DFT results

- cleavage of hydrogen from surface-bound COH, with CO and H both staying adsorbed, on tetragonal MoSi2(112) terminated by silicon: optB88-vdW//rev-vdW-DF2 (remark: the same calculation in rev-vdW-DF2 missed its lab check) activation barrier relative to the adsorbed reactant 0.85 eV
- substrate-free ZrO2 film 5 cation layers thick, cut parallel to the (-111) plane of the monoclinic P21/c crystal, with 4 × (O added as a peroxide) on each face per 44 Å² cell: r²SCAN+rVV10 (remark: not checked against measurements) expansion (+) or contraction (−) of the 1–2 cation layer spacing relative to bulk (numbering starts at the outermost layer, both faces averaged) 0.6 %, expansion (+) or contraction (−) of the 2–3 cation layer spacing relative to bulk (numbering starts at the outermost layer, both faces averaged) -0.2 %
- amorphous form of InGaZnO4, O vacancy holding two H (charge +1; as two H on metals; the missing O was bonded to 1 Ga and 2 Zn; nearest metals Zn at 1.7 Å, Zn at 2.6 Å, Ga at 3.5 Å, Zn at 3.5 Å and Zn at 3.5 Å): HSE06 on r²SCAN geometries (remark: not checked against measurements; a learned potential made the glass; this form is never the stable one in HSE06) root-mean-square width of the entire electron spin resonance spectrum arising from indium, gallium and hydrogen hyperfine interactions 16.1 mT, overall ESR hyperfine broadening from In, Ga and H nuclei (standard deviation σ, single dominant nucleus excluded) 8.9 mT, normalized participation ratio of the spin density (~170-atom cell) 0.033
- N vacancy near the interface of a SiO2 layer on the polar faces of GaN, 5.9 Å into the GaN from interface 2, the N face, (000-1), of GaN against SiO2, total charge +2, reaction: H in the N vacancy → the vacancy + H on a nearby anion: HISS (remark: one path at one site in one model; not checked against measurements) forward activation energy 2.53 eV, barrier height for the reverse reaction 1.48 eV, reaction energy ΔEr (EFS − EIS) 1.05 eV
- solid Ru(C5Me5)(C11H11) (C11H11 has SMILES Cc1ccc(C)[c-]2cccc12), molecular crystal, space group P21/c, 4 formula units per primitive cell: rev-vdW-DF2 (remark: this method missed its lab check on differences between like compounds; this functional's sublimation energies depend on the pseudopotentials) static-lattice sublimation energy 122.0 kJ mol⁻¹, enthalpy of sublimation at 298 K, estimated as the static sublimation energy minus 2RT 117.1 kJ mol⁻¹, intermolecular cohesive energy (molecules fixed in their crystal conformation) 125.7 kJ mol⁻¹, molecular relaxation energy (gas-phase minimum minus isolated molecule at its crystal geometry) -3.7 kJ mol⁻¹
- MgO (space group Fm-3m), C on O's site, with the pure elements as reservoirs: r²SCAN with HSE06 band edges (remark: not checked against measurements) formation energy with the Fermi level at midgap 10.06 eV, ground-state defect charge for EF − EV = Eg/2 0.00 e
- diamond cubic Si (space group Fd-3m), interstitial B: DFT-HSE06 (remark: the guest may have taken a host atom's site) minimum B–Si interatomic distance in charge state +1 2.04 Å
- Ge (Fd-3m) with Te on 1.85% of the Ge sites (8.1×10²⁰ cm⁻³), periodic array of neutral dopants, at the undoped r2SCAN lattice, no spin-orbit coupling, conduction band edge taken at L: HSE06 on r²SCAN geometries (remark: not checked against measurements; the band edge that is followed isn't the host's outermost in this method) calculated intrinsic band gap of the host material 0.752 eV
- α-cristobalite SiO2(101) with 4.9 single silanols per nm², reaction O-H* + GeCl4 → O-GeCl3* + HCl (first ligand exchange), 1.63 nm² cell: transition-state theory on rev-vdW-DF2//r²SCAN+rVV10 (remark: r2SCAN+rVV10 missed its lab check on barriers; a higher saddle may lie on the way) log10 of the reaction rate per free site (s⁻¹) from the gas phase at 1 Torr and 100 °C -5.4, log10 of the reaction rate per free site (s⁻¹) from the gas phase at 1 Torr and 200 °C -4.1, log10 of the reaction rate per free site (s⁻¹) from the gas phase at 1 Torr and 300 °C -3.3, log10 of the reaction rate per free site (s⁻¹) from the gas phase at 1 Torr and 400 °C -2.6, log10(k/s⁻¹) from the adsorbed state at 100 °C 1.2, log10(k/s⁻¹) from the adsorbed state at 200 °C 3.4
- one Ti atom on a free-standing 1H-MoSe2 monolayer with a top-bottom Se vacancy pair at the closest possible separation: rev-vdW-DF2 on r²SCAN+rVV10 geometries (remark: not checked against measurements; leaving the opening costs more) cross-layer diffusion barrier starting at the landing site 2.17 eV
- shorted FeCAP made of (001)-oriented Pca21 Hf0.5Zr0.5O2 and (0001)-oriented, zirconium-terminated ZrB2 electrodes, 8 cation planes thick, ordered alloy, AlB2-type ZrB2 strained to fit the film, abrupt single-domain model, polarization counted from cubic fluorite: r²SCAN+rVV10 (remark: this method missed its lab check; includes any change in the interface's bonding) switching-induced shift of the electron injection barrier (P away from minus toward the electrode) 0.42 eV, ferroelectric modulation of the electron barrier height after scaling to a thick film (polarisation away from minus towards the electrode) 0.48 eV, λ_eff 0.039 Å
- gaseous ZrClI, name: chloroiodozirconium: ωB97X-D3(BJ) interatomic distance d(Zr-Cl) 2.351 Å, interatomic distance d(Zr-I) 2.681 Å, ∠Cl–Zr–I 149 deg
- free-standing (100) film of 3 cation layers cut from body-centred tetragonal (P42/mnm) AlN, indexed on a 5.3 × 5.3 × 3.1 Å cell, bare: r²SCAN+rVV10 (remark: the same calculation in HSE06 missed its lab check; the k-mesh can miss a band edge) ionisation energy from the bulk band edge (mean of both faces) 6.11 eV
- normal spinel magnesium aluminate, Mo-for-Al substitution (Mo_{Al}), with the pure elements as reservoirs: DFT-HSE06 (remark: a hybrid suits this metal reservoir poorly; not checked against measurements) defect formation energy of the -1 charge state for EF at the valence band edge 10.90 eV
- free-standing (100) slab of antipolar orthorhombic (Pbca) HfO2 with 6 cation layers, indexed on a 10.0 × 5.2 × 5.0 Å cell, with 2 H2O taken up on each face per 26 Å² cell: r²SCAN+rVV10 (remark: not checked against measurements) average bond length of 4-fold coordinated surface O 2.16 Å, avg. Bader charge of surface O (CN = 4) -1.33 e, average M–OH bond length for surface OH coordinated to 1 cation 1.99 Å, mean net Bader charge of OH attached to 1 cation at the surface -0.66 e, average M–OH bond length for surface OH coordinated to 2 cations 2.14 Å, average net charge from Bader analysis of surface OH attached to 2 metal centers -0.67 e
- gaseous Ir(MeCp)(chd), name: (1,3-cyclohexadiene)(methylcyclopentadienyl)iridium: r²SCAN-D4//ωB97X-D3(BJ) (remark: not checked against measurements) first vertical ionization energy 7.00 eV, adiabatic IP 6.53 eV
- oxygen vacancy in 4:1:1 amorphous In-Ga-Zn oxide (In:Ga:Zn cation ratio), mean over sites: DD-PBE0 (remark: a learned potential made the glass; not checked against measurements; leaves out sites that trap nothing, so probably too deep for the whole film; some of its traps are shallow in r2SCAN, and may ionise in a larger cell) (0/2+) transition level below the conduction band -0.08 eV, (+2/0) charge transition level below the conduction band minimum, after any downhill hop in each charge state -0.30 eV, thermodynamic +2/0 transition level measured down from the CBM, both charges on a single site 0.10 eV
- elementary step CCCCC* → CCC* + C2* on the Ru/Si-terminated (110) surface of RuSi in the CsCl structure type: optB88-vdW//rev-vdW-DF2 (remark: not checked against measurements) ΔE_rxn (species adsorbed separately) 0.31 eV
- β-Si3N4(0001) with 6.0 NH2 and 6.0 NH per nm², C atom (bonded to 3 F and C; C-F 1.32 to 1.36 Å, C-C 1.55 Å) of intact adsorbed hexafluoroacetylacetone (enol), coverage 0.67 per nm²: PBEsol ΔSCF on r²SCAN+rVV10 geometries (remark: its lab check passed, but had no case like this; at best metastable, as a reacted form is lower; less sure, as electrons probably drifted into a level that the hole pulls down) binding energy Eb of the carbon 1s level with respect to the vacuum level of the surface without adsorbates (calibrated to one measured line) 295.69 eV
- cation-deficient wurtzite AlN with 4.17% of cation sites vacant to compensate Hf on 12.5% of cation sites, stress-free, one quasi-random Al40Hf6N48 cell, uniform polarization reversal through the layered hexagonal structure: r²SCAN+rVV10 anion switching displacement relative to the cations (mean) 1.076 Å, path-averaged effective charge of an anion -2.97 e
- a free-standing (112) film of 8 cation layers cut from tetragonal (P42/nmc) Hf0.5Zr0.5O2, indexed on a 3.6 × 3.6 × 5.2 Å cell, Hf and Zr in alternate planes, with 2 H2O taken up on each face per 37 Å² cell: LDA on r²SCAN+rVV10 geometries (remark: not checked against measurements) E_rel of the parent crystal (reference: bulk monoclinic P21/c) 84.7 meV per cation
- reaction Rh(CH2CHCH2)3(g) + SiH4(g) → Rh(CH2CHCH2)2(SiH3)(g) + CH3CHCH2(g): PBE0-D3(BJ)//ωB97X-D3(BJ) (remark: not checked against measurements; part of the path wasn't followed, so the barrier may be higher) activation enthalpy ΔH‡ at 298 K for the singlet pathway from isolated reactants 46.3 kJ mol⁻¹
- amorphous mixed oxide of indium, gallium and zinc in the atomic proportions 4:2:3, O atom (bonded to 2 In and 1 Ga; 2.46 Å from the defect) at an O vacancy (charge +2; the missing O was bonded to 1 In, 2 Ga and 1 Zn; nearest metals In at 2.2 Å, Ga at 2.2 Å, Ga at 2.4 Å, Zn at 3.1 Å and Ga at 3.2 Å): DFT-r2SCAN (remark: such values missed their lab check; a learned potential made the glass; the structure isn't a minimum in HSE06) ¹⁷O QCC (C_Q) 5.68 MHz, quadrupolar asymmetry parameter ηQ 0.38
- antipolar orthorhombic (Pbca) HfO2 co-doped with 6.25 cat.% Y and 6.25 cat.% Nb, stress-free, one quasi-random Hf28Y2Nb2O64 cell: r²SCAN+rVV10 effective coordination number around O 3.4, average bond length of O 2.130 Å